| compound | symmetry | system | theory | remark | result |
|---|---|---|---|---|---|
| tetragonal HfSiO4 | I41/amd | Y-F pair (Y_Hf–F_O), charge 0, Cs symmetry, local vibrational mode: the only one, mainly a stretch of Si-F, in a phonon gap | PBEsol at r2SCAN's lattice | its lab check passed, but had no case like this | harmonic vibrational wavenumber 734 1/cm |
| the reaction H2* → 2 H* on Al/Ir-terminated IrAl(110) precovered with 3.9 Al per nm² | - | 1.02 nm² cell | RPBE//rev-vdW-DF2 | the clean surface's value is doubtful; it binds differently on the clean surface | change in transition-state energy from the clean surface, with both energies relative to the gas 1.10 eV |
| substitutionally Sb-doped Zn2SnO4 (P4122) (6.25% of Zn sites, 1.5×10²¹ cm⁻³) | - | charge-neutral periodic doping, site bonded to 4 oxygen atoms, cell fixed to the undoped r2SCAN lattice, dopant site symmetry 2, no spin-orbit interaction | TASK on r2SCAN geometries | not checked against measurements | Sb p level center in the CB above the VBM 5.41 eV; bottom of the Sb p level in the conduction band (above the valence band edge) 4.96 eV; upper edge of the Sb p band in the conduction band, relative to the VBM 5.95 eV; Sb p-level occupancy in the conduction band 0.0 %; share on Sb of the Sb p level in the conduction band 36 % |
| amorphous Ga2O3 | - | reaction Ga-O + NH3 → Ga-NH2 + H-O of one molecule with one Ga-O bond, at the bond with the lowest transition state found | PBE0-D3(BJ) on r2SCAN+rVV10 geometries | barely checked against measurements; a learned potential made the glass; probably about 0.2 eV too low, to judge by coupled cluster on molecules; the search is unsure in glasses with a metal; the attacked bond doesn't fully break | activation energy Ea from the lowest-energy pre-reaction state at the bond 0.89 eV |
| amorphous oxide of In and Zn in the atomic ratio 5:1 | - | O atom (bonded to 3 In and 1 Zn; 3.64 Å from the defect) at an O vacancy with one H 3.7 Å away (charge -1; as H on metal; the missing O was bonded to 3 In; the metals nearest to the vacant site are In at 1.9 Å, In at 2.0 Å, In at 2.4 Å, In at 2.7 Å and Zn at 4.0 Å) | r2SCAN | not checked against measurements; a learned potential made the glass; the structure isn't a minimum in HSE06; it may ionize in a larger cell; metals trap two of the electrons, and in HSE06 such forms are almost never as stable as charge +1; without the cell's charged background, about 0.2 eV higher per unit of positive charge; with the core hole its sign may differ | initial-state contribution to the O 1s binding energy shift from the average over O atoms in the defect-free film 0.27 eV; O 1s BE shift (initial state only, same atom, defective minus pristine) 0.07 eV |
| 4H-SiC | - | B-As pair (B_C–As_Si), 4H polytype, charge +1, spin 1/2, on the quasi-cubic site of C and the quasi-cubic site of Si, about C1 symmetry, nucleus: Si with 3 C at 1.88 to 1.89 Å and 1 B at 1.93 Å, 1.93 Å from the atom with the most spin | r2SCAN on HSE06 geometries | probably depends on the cell's size; the isotropic part lacks core polarization | ²⁹Si Fermi contact term 17.6 MHz; anisotropic ²⁹Si hyperfine constant b (A∥ = a + 2b) 0.47 MHz |
| otherwise H-covered Si(110) | - | band of the rock of AsH2 bonded to Ge (mixed with the wag of AsH2 bonded to Ge; one mode per cell) at the reacting site after the step AsH3(g) → AsH2* + H* (at two bonded surface atoms (bare Ge and bare Ge)), 1.3 nm² cell | r2SCAN+rVV10 | the product may have lower forms | ω_harm 621 1/cm; harmonic wavenumber with deuterium substituted for hydrogen 444 1/cm |
| α-Al2O3 | R-3c | Co on Al's site, charge +1, spin 1/2, about C3 symmetry | PBEsol on HSE06 geometries | - | spin population summed over all Al atoms 0.01 electrons; spin population summed over all Co atoms 0.75 electrons; spin population summed over all O atoms 0.23 electrons |
| a-Si:H with C_H = 10 at.% (simulation cell: H12Si108) | - | one Xe atom, single-cell bottleneck, center-to-nearest-atom distance 1.38 Å in the pristine glass, closest approach 2.67 Å between Xe and Si | rev-vdW-DF2 on r2SCAN+rVV10 geometries | not checked against measurements; a learned potential made the glass; bonds of the glass change; what the saddle joins is unconfirmed; the barrier is only a lower bound for its path; another electronic state may be lower; a lower path may be missing | gas permeation barrier, taken as the maximum insertion energy along the easiest path through the glass with respect to the free gas 5.92 eV; percolation barrier for diffusion through the glass, measured from the deepest site 5.55 eV |
| zircon-type ZrSiO4 | - | La-La pair (La_Zr–La_Zr), +2 charge state, S = 2, near-C2 symmetry | DD-PBE0 on HSE06 geometries | the defect's images may have set the spin's place | spin population summed over all La atoms 0.02 electrons; spin population summed over all O atoms 4.12 electrons; spin population summed over all Si atoms -0.05 electrons; spin population summed over all Zr atoms -0.08 electrons |
| gas-phase reaction Cu(acac)(CNMe) → Cu(acac) + CNMe | - | CNMe: methyl isocyanide, acac: acetylacetonato | a collision-limit estimate on ωB97M-V//PBE0-D3(BJ) | not checked against measurements | upper bound on log10(k∞/s⁻¹) at 200 °C -0.3; upper bound on log10(k∞/s⁻¹) at 300 °C 2.8; upper bound on log10(k∞/s⁻¹) at 400 °C 4.9 |
| bare RuO2(110) | - | ordered monolayer of the thiol C6H6S (R-SH → RS* + H*, R = phenyl, H* on a surface anion), 3.4 molecules per nm², 2 per cell | r2SCAN+rVV10 on rev-vdW-DF2 geometries | not checked against measurements; r2SCAN+rVV10's magnetism here may be an artefact | φ (uncoated substrate) 5.61 eV |
| MoOBr4 adsorbate on Mo5Si3(110), Si-terminated | - | - | rev-vdW-DF2 | - | ΔE_ZPE,ads 0.02 eV; net adsorbate charge (Bader partitioning of the electron density) -1.87 e; adsorption-induced work function change at a coverage of one adsorbate per 1.01 nm² 0.65 eV; upper end of the adsorbate's harmonic vibrational spectrum 674 1/cm |
| solid Mn2(C7H12N3)2(C5H5)2 (C7H12N3 has SMILES C1CN=C2[N-]CCCN2C1) | - | molecular crystal, space group P-1, 1 formula unit per primitive cell | rev-vdW-DF2 | the crystal's bond lengths may be wrong, to judge by measurements | shortest intermolecular d(Mn···C) 4.16 Å |
| α-cristobalite SiO2(101) with 4.9 single silanols per nm² | - | reaction O-GaMe2* + AcOH → O-GaMe(OAc)* + CH4 (co-reactant's ligand exchange; following O-H* + GaMe3 → O-GaMe2* + CH4; the grafted Ga is bonded to one O and one OH of the surface), 1.63 nm² cell | HSE06-D3(BJ)//r2SCAN+rVV10 | not checked against measurements; includes a rearrangement after desorption | desorption energy of the gas-phase product -0.18 eV |
| TaC | Fm-3m | interstitial Sb | r2SCAN | not checked against measurements; it pushes an atom of C off its site | heat of solution of Sb from bulk antimony 13.36 eV |
| a-InGaZnO (In:Ga:Zn = 2:1:2) | - | In atom (bonded to 6 O at 2.13 to 2.37 Å), undefected host, quenched structure no. 7 | r2SCAN with semicore states | such values missed their lab check, which had only other elements; a learned potential made the glass | indium-115 quadrupolar coupling C_Q 156 MHz |
| HfO2 (amorphous, 6.7 surface OH per nm²) | - | surface O atom (bonded to Hf, and to W of the adsorbate; 1.1 Å below the adsorbate-free surface's top heavy atom) beside intact adsorbed WCl6, at a coverage of 0.84/nm² | r2SCAN+rVV10 | one small patch, and a learned potential made the glass; at best metastable, as a reacted form is lower; a bond of the surface opens | O–Hf bond length 2.13 Å; O–W bond length to the adsorbate 1.78 Å |
| cubic BN | F-43m | Si-C pair (Si_B–C_N), charge-state-specific ground-state geometry | DD-r2SCAN | not checked against measurements | V_rel (q = 0) 8.4 Å3; strain derivative of the formation energy in charge state 0 under tensile biaxial strain in the (001) plane -339 meV/%; strain derivative of the defect formation energy for uniaxial stress along [110] (tensile strain positive), charge state 0, minimum over defect orientations -173 meV/%; strain sensitivity of the defect formation energy under [110] uniaxial tensile stress, signed maximum over orientations (q = 0) -169 meV/% |
| cubic InP | F-43m | Sn-Cd pair (Sn_In–Cd_In), charge 0, atom: Sn with 4 P at 2.50 to 2.53 Å, part of the defect | PBEsol ΔSCF on r2SCAN geometries | such values missed their lab check, which had only other elements; one k-point can split like atoms by about 0.3 eV | Sn 3d XPS chemical shift vs. Sn on the In site (q = +1) -0.27 eV |
| zinc blende ZnTe | - | Sn dopant on a Zn site (Sn_Zn), q = 0, Sn displaced into an interstitial–vacancy-like geometry, n_def = 1 × 10²⁰ cm⁻³, T = 300 K, BTE-RTA | PBEsol (partly with r2SCAN force constants) + T-matrix and Boltzmann transport | the same calculation in r2SCAN missed its lab check | frequency below which phonons contribute 50% of κL 0.79 THz; phonon mean free path ℓ at which the normalised accumulated κ is 50% 280 nm |
| MgAl2O4 | Fd-3m | spinel structure, in shear on (111) along [11-2], other stresses relaxed | HSE06 on r2SCAN geometries | past the first instability in r2SCAN; on a coarse k-mesh that may miss the band edges | Eg at the highest stress reached with r2SCAN 5.66 eV |
| layered hexagonal GaN co-doped with 25 cat% Zn and 8.33 cat% W, held flat | - | zero external stress, random alloy modelled by one Ga32Zn12W4N48 SQS | r2SCAN+rVV10 | - | mean net Bader charge of Ga 1.68 e; mean net Bader charge of W 2.49 e; mean net Bader charge of Zn 1.15 e; mean net Bader charge of N -1.62 e |
| Si3N4-covered Si(001) | - | interstitial H (charge -1; 0.8 Å into the Si from the interface; nearest its centre are H at 0.0 Å, Si at 1.5 Å and N at 2.5 Å) in a stack | PBEsol on HSE06 geometries | atoms' shifts narrowly missed their lab check; one small model of the interface | Si 2p ΔBE due to the defect (initial state, single atom, r = 2.9 Å from the defect centre) -0.31 eV; Si 2p ΔBE due to the defect (initial state, single atom, r = 3.0 Å from the defect centre) -0.36 eV; defect-induced Si 2p core-level binding energy shift (initial-state approximation, single atom at 3.1 Å from the defect centre, lower-valued of 2 groups there) -0.91 eV; defect-induced Si 2p XPS binding energy shift in the initial-state approximation for the one atom of the higher-valued of 2 types located 3.1 Å from the center of the defect -0.46 eV; Si 2p ΔBE due to the defect (initial state, single atom, r = 3.3 Å from the defect centre) -0.26 eV; N 1s ΔBE due to the defect (initial state, single atom, r = 3.9 Å from the defect centre) -0.49 eV |